The (11-20) surface of FrLuSe2 (space group R-3m) (8.2 Å film) was studied in r²SCAN, where its calculated bandgap energy equals 2.4 eV.